tetragonal Hf2Fe2CoIrAl2 (space group P-4m2) by r2SCAN => V_zz(Hf) 6.26 ×10²¹ V/m², quadrupole asymmetry parameter for hafnium 0.85, abs(C_Q) for Hf 510 MHz, highest ν_NQR(Hf) 101 MHz, V_zz(Co) -0.30 ×10²¹ V/m², quadrupole asymmetry parameter for cobalt 0.00
Zr4Au2In5 (space group P2/m) by r2SCAN => ρ × λ (worst axis) 48.0 ×10⁻¹⁶ Ω m²
skutterudite PrOs4P12 by r2SCAN => Pr 5d projected DOS at the Fermi level (states/eV per Pr atom) 0.084, Os 5d projected DOS at the Fermi level (states/eV per Os atom) 0.33, P 3p projected DOS at the Fermi level (states/eV per P atom) 0.24
trigonal CaIrSiO6 (space group P-31c) by r2SCAN => band gap pressure coefficient -4.3 meV/GPa, calculated dE_g/d ln V 0.51 eV, calculated rate of change of the minimum vertical gap with the natural logarithm of volume -0.01 eV, logarithmic volume derivative of the magnetic moment 0.06, bulk modulus of elasticity 118 GPa
Ba3ScGa2O8 (space group C2/m) by r2SCAN => V/N 16 Å^3/atom
tetragonal Hf2Ru5AlB2 (space group P4/mbm) by r2SCAN => V_zz(Hf) -10.4 ×10²¹ V/m², quadrupole asymmetry parameter for hafnium 0.78, abs(C_Q) for Hf 845 MHz, highest ν_NQR(Hf) 169 MHz, V_zz(Al) 0.80 ×10²¹ V/m², quadrupole asymmetry parameter for aluminum 0.00
RhIn6Bi2 (space group P-62m) by r2SCAN+rVV10 => V/N 26 Å^3/atom
monoclinic potassium chlorate by r2SCAN => E_form -0.8 eV/atom [measured: formation enthalpy -397.73 kJ/mol (298.15 K)]
IrAl4Ge (space group I41/amd) by r2SCAN => perceptual lightness L* 74, CIE a* -2, CIELAB yellow-blue coordinate b* -4, metric chroma C*_ab 4
trigonal BaFeRuO6 (space group P312), 99Ru Mössbauer effect by r2SCAN => Ru IS vs. Ru metal 0.39 mm/s, Ru quadrupole interaction eQV_zz -1.09 mm/s, V_zz(Ru) -14.1 ×10²¹ V/m², quadrupole asymmetry parameter for ruthenium 0.00
tetragonal Nb8Fe2PdSb4 (space group I-42m) by r2SCAN+SOC => MAE density 1.38 MJ/m³, MCA energy 1.2 meV per magnetic atom
KFeUSe3 (space group Cmcm) by r2SCAN+rVV10 => V_zz(K) 0.42 ×10²¹ V/m², quadrupole asymmetry parameter for potassium 0.78, abs(C_Q) for K 0.608 MHz, highest ν_NQR(K) 0.333 MHz, V_zz(Fe) -1.79 ×10²¹ V/m², quadrupole asymmetry parameter for iron 0.91